{"formula": "ZnInGaO4", "sg": "R3m", "case": "Be on In's site, with the pure elements as reservoirs", "xc": "DFT-HSE06", "remark": "not checked against measurements", "formation energy with Fermi level in mid gap [eV]": 1.13, "most stable charge with Fermi level in mid gap [e]": -1, "formation energy with Fermi level at valence band top (charge +3) [eV]": -0.90, "formation energy with Fermi level at valence band top (charge +2) [eV]": -0.32, "formation energy with Fermi level at valence band top (charge +1) [eV]": 0.49, "formation energy with Fermi level at valence band top (charge -1) [eV]": 2.65}
{"formula": "clean Ru(0001)", "case": "reaction HfCl4 → HfCl3* + Cl* at a full inhibitor layer of CF3COOH (bound by CF3COOH → C2O2F3* + ½ H2; 6.3 per nm²), less one molecule per cell,, A = 1.57 nm², P = 10 Pa", "xc": "transition-state theory on rev-vdW-DF2//r2SCAN+rVV10", "remark": "not checked against measurements; from a constrained structure, not a true saddle; includes a rearrangement of the surface; the inhibitors move aside, over an unknown barrier; the top may be a constrained point on the way into the layer; with estimated vibrations", "log10 of the net rate per site in s⁻¹, ignoring competing reactions (150 °C)": -11.3, "log10 of the net rate per site in s⁻¹, ignoring competing reactions (250 °C)": -9.1, "log10 of the net rate per site in s⁻¹, ignoring competing reactions (350 °C)": -7.6}
{"formula": "amorphous SiO2 with 4.1 Si-CH3 per nm²", "case": "I atom (in HfI3; bonded to Hf; one of 3 alike) of reacted HfI4 (split into HfI3 (on O) and I (on Si)), coverage 0.69 per nm²", "xc": "HSE06 ΔSCF on r2SCAN+rVV10 geometries", "remark": "not checked against measurements; one small patch, and a learned potential made the glass; other products may be lower", "core-level I 3d5/2 binding-energy shift (relative to I bonded to Hf in gaseous HfI4) [eV]": -1.25}
{"formula": "bare (-111)-oriented monoclinic HfO2 surface", "case": "ordered monolayer of the sulfonic acid C8H18O3S (R-SO3H → RSO3* + H*, R = octyl, H* on a surface anion), surface density 4.58 molecules per nm², 2 in each cell", "xc": "rev-vdW-DF2", "remark": "this kind of calculation missed its lab check; such changes were mostly too negative", "change in work function on coating (the step in the vacuum level, with no band bending) [eV]": -0.69}
{"formula": "AlMe2(OiPr) adsorbed on Si(100)-(2×1), with one Cl on each dimer atom", "case": "coverage 0.85 per nm², reacted: split into AlC4H10OCl (with Cl from the surface, unbound) and CH3 (on Si), 1 Al-C bond opened", "xc": "ωB97M-V//r2SCAN+rVV10", "remark": "not checked against measurements; counts from the monomer, though the vapour can be largely dimers; other products may be lower", "reactive adsorption energy from the gas (negative if exothermic) [eV]": -1.53}